Calculated properties

Compound  Space group  Theory  Result  experimental value
Bi2Ge3O9  P63/m  r2SCAN meta-GGA  density 6.16 g/cm³; energy above competing phases 21 meV/atom; cohesive energy 4.63 eV/atom  -
Hf4N10Ta4Y  P2/m  r2SCAN meta-GGA  density 12.18 g/cm³; cohesive energy 7.31 eV/atom; states at Fermi level 0.29 per eV per atom  -
Zr2Pb2C  P-3m1  r2SCAN meta-GGA  density 8.92 g/cm³; energy above competing phases 137 meV/atom; cohesive energy 5.43 eV/atom; states at Fermi level 0.77 per eV per atom  -
Ag2Al2Be3Te8Zn  P-4  r2SCAN+rVV10  density 5.37 g/cm³; energy above competing phases 25 meV/atom; cohesive energy 3.36 eV/atom  -
La10O21Zn6  Fmm2  r2SCAN+U  density 6.78 g/cm³  -
Ni4ScZn  F-43m  r2SCAN meta-GGA  density 7.66 g/cm³; energy above competing phases -31 meV/atom; cohesive energy 4.40 eV/atom; states at Fermi level 0.59 per eV per atom  -
Mo3ReSi8  Pm  r2SCAN meta-GGA  density 6.92 g/cm³; energy above competing phases 27 meV/atom; cohesive energy 5.57 eV/atom; states at Fermi level 0.15 per eV per atom  -
W2P  P21/m  r2SCAN meta-GGA  density 14.86 g/cm³; energy above competing phases 51 meV/atom; cohesive energy 6.67 eV/atom; states at Fermi level 0.45 per eV per atom  -
Ba2CoO6Sb  C2/m  r2SCAN+U  density 6.62 g/cm³; energy above competing phases -9 meV/atom  -
anti-bixbyite trimagnesium diphosphide  -  r2SCAN meta-GGA  density 2.07 g/cm³; energy above competing phases -212 meV/atom; cohesive energy 3.20 eV/atom  density 2.058 g/cm³ (Mn2O3 type, X-ray)
ditungsten trinitride  P63/mmc  r2SCAN meta-GGA  density 11.80 g/cm³; energy above competing phases 376 meV/atom; cohesive energy 6.25 eV/atom; states at Fermi level 0.37 per eV per atom  -
Bi2CsO6Rb2Sc  P-3m1  r2SCAN meta-GGA  density 5.79 g/cm³; cohesive energy 4.23 eV/atom  -
NdO4Pa  R-3m  r2SCAN meta-GGA  density 8.83 g/cm³; energy above competing phases -172 meV/atom  -
Hf4HgCd2TlN2  C2/m  DFT-LDA  density 13.50 g/cm³; energy above competing phases 5 meV/atom; states at Fermi level 0.37 per eV per atom  -
Ba3BrRbTe3  P4/mmm  r2SCAN+rVV10  density 4.68 g/cm³; energy above competing phases 29 meV/atom; cohesive energy 4.12 eV/atom  -
BaCaF2H4Sr  I4mm  r2SCAN meta-GGA  density 3.38 g/cm³; energy above competing phases 60 meV/atom; cohesive energy 3.68 eV/atom  -
CdZn2Sn3N6  P21  r2SCAN+rVV10  density 6.75 g/cm³; energy above competing phases 38 meV/atom; cohesive energy 3.70 eV/atom  -
Na4S20W5  P1  r2SCAN+rVV10  density 4.29 g/cm³; energy above competing phases 52 meV/atom; cohesive energy 4.45 eV/atom  -
AuP2Sb  I-42d  r2SCAN meta-GGA  density 6.63 g/cm³; energy above competing phases 243 meV/atom; cohesive energy 3.04 eV/atom; states at Fermi level 0.12 per eV per atom  -
Ru3TbZr2  P4/mmm  r2SCAN meta-GGA  density 9.87 g/cm³; energy above competing phases -4 meV/atom; states at Fermi level 0.30 per eV per atom  -
Au2N2SiTi4  P63/mmc  r2SCAN meta-GGA  density 8.84 g/cm³; energy above competing phases 64 meV/atom; cohesive energy 5.56 eV/atom; states at Fermi level 0.52 per eV per atom  -
MgHf2ZnAl8  Imm2  r2SCAN meta-GGA  density 5.46 g/cm³; cohesive energy 3.98 eV/atom; states at Fermi level 0.338 per eV per atom  -
AsGeMo3W25  P4mm  r2SCAN meta-GGA  density 17.60 g/cm³; energy above competing phases 30 meV/atom; cohesive energy 7.44 eV/atom; states at Fermi level 0.43 per eV per atom  -
MoNb2O14S2  P-1  r2SCAN+rVV10  density 3.83 g/cm³; energy above competing phases 14 meV/atom; cohesive energy 5.53 eV/atom  -
Ni5O15Ta4  R-3  r2SCAN meta-GGA  density 7.91 g/cm³; energy above competing phases 68 meV/atom; cohesive energy 6.32 eV/atom  -
CHf2Os  R-3m  r2SCAN meta-GGA  density 15.32 g/cm³; cohesive energy 7.66 eV/atom; states at Fermi level 0.59 per eV per atom  -
S10SrY11Zn2  C2/m  r2SCAN meta-GGA  density 4.72 g/cm³; energy above competing phases 9 meV/atom; cohesive energy 5.29 eV/atom; states at Fermi level 0.30 per eV per atom  -
Pd2Zr  I4/mmm  r2SCAN meta-GGA  density 9.80 g/cm³; energy above competing phases 12 meV/atom; cohesive energy 5.42 eV/atom; states at Fermi level 0.58 per eV per atom  -
N6Ta2Zr3  R-3m  r2SCAN meta-GGA  density 8.90 g/cm³; cohesive energy 6.98 eV/atom; states at Fermi level 0.349 per eV per atom  -
CsCu2PaSe4  C2/m  r2SCAN meta-GGA  density 5.83 g/cm³; energy above competing phases -69 meV/atom; cohesive energy 4.30 eV/atom  -
NaLi2In4Rh5F30  P-3  r2SCAN meta-GGA  density 4.92 g/cm³; energy above competing phases 14 meV/atom; cohesive energy 3.98 eV/atom  -
Al3CsSi7Th4  P-6m2  r2SCAN meta-GGA  density 6.39 g/cm³; energy above competing phases 86 meV/atom; cohesive energy 4.95 eV/atom; states at Fermi level 0.68 per eV per atom  -